| Compound | System | Method | Remark | Result |
|---|---|---|---|---|
| gaseous MoCl3I⁺ | doublet, cation of: trichloroiodomolybdenum | ωB97X-D3(BJ) | - | Mo–Cl interatomic distance (central atom to ligand) 2.158 angstrom; Mo–I distance 2.467 angstrom; smallest chlorine–molybdenum–chlorine angle 107 °; maximum Cl–Mo–Cl valence angle 115 °; Cl-Mo-I bond angle (min.) 107 °; maximum Cl-Mo-I angle 108 ° |
| product-side complex on the gas-phase pathway from MoCl5 + Si(OSiH3)3 to MoCl4 + SiCl(OSiH3)3 | triplet; second reactant: a molecular model of an E′ centre, which is a threefold Si with an unpaired electron; surface modeled: silica | ωB97X-D3(BJ) | - | r(Mo–Cl) of the scissile bond 2.67 angstrom; MBO(Mo–Cl) for the bond broken during the reaction 0.36; r_Si–Cl (bond formed during the reaction) 2.10 angstrom; bond order (Mayer) of the Si–Cl bond formed on going from reactants to products 0.94 |
| gaseous MoCl2⁻ | sextet, anion of: molybdenum dichloride | ωB97X-D3(BJ) | - | Mo–Cl interatomic distance (central atom to ligand) 2.433 angstrom; ∠Cl–Mo–Cl 179 ° |
| reactant complex (RC) for MoCl5 + (CH3)2NNH2 → Mo(CH3N(CH3)NH)Cl4 + HCl (protolysis, gas phase) | spin doublet | ωB97X-D3(BJ) | - | r(Mo–Cl) of the scissile bond 2.32 angstrom; MBO(Mo–Cl) for the bond broken during the reaction 1.02; r(H–N) of the scissile bond 1.02 angstrom; MBO(H–N) for the bond broken during the reaction 0.91; r_Mo–N (bond formed during the reaction) 2.14 angstrom; bond order (Mayer) of the Mo–N bond formed on going from reactants to products 1.04 |
| the reactant complex of the gas-phase reaction MoOCl4 + Si(OCH3)(OSiH3)3 → MoO(OSi(OSiH3)3)Cl3 + CH3Cl | singlet; second reactant: a molecular model of a methoxy group; surface modeled: silica | ωB97X-D3(BJ) | - | r(Mo–Cl) of the scissile bond 2.28 angstrom; MBO(Mo–Cl) for the bond broken during the reaction 1.09; r(C–O) of the scissile bond 1.45 angstrom; MBO(C–O) for the bond broken during the reaction 0.83; r_Mo–O (bond formed during the reaction) 2.48 angstrom; bond order (Mayer) of the Mo–O bond formed on going from reactants to products 0.16 |
| reactant-complex minimum on the gas-phase potential energy surface for MoO2Cl2 + C6H5OH → MoO2(OC6H5)Cl + HCl | singlet; second reactant: a molecular model of a phenolic hydroxyl; surface modeled: an oxidised carbon mask, or a resist | ωB97X-D3(BJ) | - | r(Mo–Cl) of the scissile bond 2.29 angstrom; MBO(Mo–Cl) for the bond broken during the reaction 0.92; r(H–O) of the scissile bond 0.97 angstrom; MBO(H–O) for the bond broken during the reaction 0.94; r_Mo–O (bond formed during the reaction) 2.50 angstrom; bond order (Mayer) of the Mo–O bond formed on going from reactants to products 0.16 |
| gas-phase transition state [MoCl5···SiF(OH)(OSiH3)2]‡ leading to Mo(OSiF(OSiH3)2)Cl4 + HCl | doublet path; second reactant: a molecular model of a silanol beside a fluoride; surface modeled: silica | ωB97X-D3(BJ) | - | Mo···Cl separation in the bond undergoing cleavage 2.61 angstrom; Mo-Cl Mayer bond order (breaking bond) 0.59; H···O separation in the bond undergoing cleavage 1.29 angstrom; H-O Mayer bond order (breaking bond) 0.30; r_Mo–O (forming bond) 1.98 angstrom; Mayer bond order between the bond-forming Mo and O atoms 0.63 |
| MoCl4 + SiH2Cl2 → Mo(SiHCl2)Cl3 + HCl silylation transition state in the gas phase | triplet pathway | ωB97X-V | - | Mo···Cl separation in the bond undergoing cleavage 2.51 angstrom; Mo-Cl Mayer bond order (breaking bond) 0.69; H···Si separation in the bond undergoing cleavage 1.86 angstrom; H-Si Mayer bond order (breaking bond) 0.24; r_Mo–Si (forming bond) 2.70 angstrom; Mayer bond order between the bond-forming Mo and Si atoms 0.66 |
| gaseous MoCl2Br3⁺ | singlet, cation of: tribromodichloromolybdenum | ωB97X-D3(BJ) | a ground state's spin is unsure | Mo–Cl interatomic distance (central atom to ligand) 2.215 angstrom; shortest center-to-ligand Mo-Br distance 2.271 angstrom; center-to-ligand d_max(Mo–Br) 2.358 angstrom; smallest bromine–molybdenum–bromine angle 86 °; maximum Br–Mo–Br valence angle 105 °; Br-Mo-Cl bond angle (min.) 86 ° |
| gaseous MoCl(NH2)4 | - | PBE0-D3(BJ) | - | R(Mo-Cl), central atom-ligand 2.374 angstrom; shortest Mo-N bond in the coordination sphere of the central atom 1.903 angstrom; maximum centre–ligand Mo–N bond distance 1.946 angstrom; IAO atomic charge at the Mo centre 1.51 e; QTAIM atomic charge q(Mo) at the central atom 2.32 e |
| activated complex in the gas-phase reaction between MoCl5 and Si(OH)(OSiH3)3 yielding Mo(OH)Cl4 and SiCl(OSiH3)3 | doublet path; second reactant: a molecular model of a lone silanol; surface modeled: silica | ωB97X-D3(BJ) | - | Mo···Cl separation in the bond undergoing cleavage 2.47 angstrom; Mo-Cl Mayer bond order (breaking bond) 0.66; Si···O separation in the bond undergoing cleavage 1.85 angstrom; Si-O Mayer bond order (breaking bond) 0.74; r_Mo–O (forming bond) 2.04 angstrom; Mayer bond order between the bond-forming Mo and O atoms 0.55 |
| transition state of the gas-phase ligand exchange MoCl5 + SiH3N(CH3)2 → Mo(N(CH3)2)Cl4 + SiH3Cl | via the spin-doublet route | ωB97X-D3(BJ) | - | Mo···Cl separation in the bond undergoing cleavage 2.51 angstrom; Mo-Cl Mayer bond order (breaking bond) 0.62; Si···N separation in the bond undergoing cleavage 2.07 angstrom; Si-N Mayer bond order (breaking bond) 0.53; r_Mo–N (forming bond) 2.12 angstrom; Mayer bond order between the bond-forming Mo and N atoms 0.65 |
| first-order saddle point on the gas-phase ligand-exchange pathway from MoO2Cl2 + Al(CH3)3 to MoO2(CH3)Cl + Al(CH3)2Cl | on the singlet potential energy surface | ωB97X-D3(BJ) | - | Mo···Cl separation in the bond undergoing cleavage 2.23 angstrom; Mo-Cl Mayer bond order (breaking bond) 1.08; Al···C separation in the bond undergoing cleavage 2.00 angstrom; Al-C Mayer bond order (breaking bond) 0.92; r_Mo–C (forming bond) 3.15 angstrom; Mayer bond order between the bond-forming Mo and C atoms 0.16 |
| MoOCl4 + SiH4 → MoO(SiH3)Cl3 + HCl silylation transition state in the gas phase | on the singlet potential energy surface | ωB97X-V | - | Mo···Cl separation in the bond undergoing cleavage 2.68 angstrom; Mo-Cl Mayer bond order (breaking bond) 0.59; H···Si separation in the bond undergoing cleavage 1.73 angstrom; H-Si Mayer bond order (breaking bond) 0.33; r_Mo–Si (forming bond) 2.84 angstrom; Mayer bond order between the bond-forming Mo and Si atoms 0.55 |
| gaseous MoCl2(NCMe)2⁺ | quartet, cation of: bis(acetonitrile)dichloromolybdenum | ωB97X-D3(BJ) | - | Mo–Cl interatomic distance (central atom to ligand) 2.237 angstrom; Mo–N interatomic distance (central atom to ligand) 2.130 angstrom; ∠Cl–Mo–Cl 124 °; ∠Cl–Mo–N 92 °; ∠N–Mo–N 171 ° |